First-principles data

## OH-terminated amorphous SiO2 (4.1 OH nm⁻²), C atom (in C2H5OSb; bonded to 3 H and C) of the adsorbed product of the step O-H* + O-Sb(OEt)2* → (O)2Sb(OEt)* + EtOH (earlier: Sb(OEt)3 binds at O-H and loses OEt as EtOH), areal coverage of 0.69 per square nanometer
HSE06 ΔSCF on r2SCAN+rVV10 geometries results
remark: its lab check passed, but had no case like this; one small patch, and a learned potential made the glass; the surface is metastable, as it has a lower form; the product may have lower forms; less sure, as electrons probably drifted into a level that the hole pulls down
EB(C 1s) (adsorbate-free surface E_vac = 0, calibrated to one experimental line): 290.23 eV

## OH-terminated amorphous HfO2 (6.7 OH nm⁻²), surface Hf atom (bonded to 7 O and H; 3.7 Å below the adsorbate-free surface's top heavy atom) beside intact adsorbed AlHMe2, areal coverage of 0.84 per square nanometer
HSE06 ΔSCF on r2SCAN+rVV10 geometries results
remark: its lab check passed, but had no case like this; one small patch, and a learned potential made the glass; less sure for a transition metal in a compound
Hf 4f7/2 BE shift from the substrate signal: 0.33 eV

## a-InGaZnO (In:Ga:Zn = 1:1:4), O atom (bonded to 2 In and 2 Zn; 3.41 Å from the defect) (the lower in coupling of 2 such) at an O vacancy (charge +2; the missing O was bonded to 1 In, 1 Ga and 2 Zn; nearest metals Zn at 2.6 Å, In at 2.6 Å, Ga at 2.7 Å, Zn at 2.8 Å and Ga at 3.2 Å)
HSE06 on r2SCAN geometries results
remark: such values missed their lab check; a learned potential made the glass
¹⁷O QCC (C_Q): -3.10 MHz

## tetragonal germanium(IV) oxide, Zn diffusing interstitially, path: the lowest for long-range travel along one line, charge +2
PBEsol results
remark: not checked against measurements
diffusion barrier: 0.04 eV
activation volume for migration (positive when the barrier increases with pressure): 0.1 Å^3
dE_m/dε for in-plane biaxial strain, (001) plane (ε > 0 in tension): 4 meV/%
dE_m/dε (uniaxial stress ∥ [100], tensile ε > 0): 1 meV/%

## monoclinic zirconium(IV) oxide (P2_1/c, #14), Zr-site Ir, charge 0, spin 1/2, about C1 symmetry, nucleus: O with 1 Ir at 1.94 Å and 2 Zr at 2.07 to 2.19 Å, 1.94 Å from the atom with the most spin
DD-PBE0 on HSE06 geometries results
¹⁷O hyperfine coupling (Axx + Ayy + Azz)/3: -8.66 MHz
anisotropic part b of the ¹⁷O hyperfine interaction (A∥ = a_iso + 2b): -15.5 MHz
¹⁷O quadrupolar coupling constant CQ: -5.27 MHz
net spin within the atom's Voronoi cell: 0.090 electrons

## SiC (P63mc), interstitial H at the triple Shockley stacking fault (5,3) on (0001), 4H polytype, Zhdanov numbers counted towards the Si face, charge +1
r2SCAN (VASP) results
remark: not checked against measurements; a relaxation didn't converge; uncertain by about 0.01 eV from the potential step across the fault
segregation energy at the lowest site near the fault centre, negative if bound, from the lower-energy side of the polar fault: 0.074 eV

## wurtzite aluminium nitride (P6_3mc, #186), vacancy-Li pair (V_N–Li_Al), charge -2, spin 1/2, about Cs symmetry, nucleus: Al with 3 N at 1.92 to 1.96 Å, 2.99 Å from the atom with the most spin, mean of 2 alike
HSE06 results
remark: the isotropic part lacks core polarization
²⁷Al isotropic hyperfine coupling constant: 85.2 MHz
²⁷Al anisotropic hyperfine constant b (A∥ = a + 2b): 13.7 MHz

## surface-hydroxylated α-Al2O3(0001) with bridge-bonded OH at an areal density of 15.3 nm⁻², band of the O-H stretch of hydrogen-bonded OH bonded to two Al (the higher in wavenumber of 2 such; 3 modes per cell) at the reacting site after the step O-H* + Si(nPr)Cl3 → O-Si(nPr)Cl2* + HCl, A_cell = 1.4 nm²
r2SCAN+rVV10 results
remark: such values missed their lab check in r2SCAN+rVV10; the product may have lower forms; rough for a hydrogen-bonded group
anharmonic wavenumber estimated from a Morse potential: 3543 cm^-1